DFT results

PBE0-D3(BJ) predicts that gaseous Fe(triaz)2 (triaz: 1,3-diisopropyltriazenido) has an interatomic distance between the central iron atom and the nitrogen atom of the ligand of 2.031 Å, an IAO charge on the central Fe of 1.12 e and a Bader charge of the central Fe atom of 1.30 e.